{"formula": "monoclinic CuGaW2O8", "sg": "#15", "xc": "r2SCAN", "ΔE(VB1–VB2) [eV]": 0.00}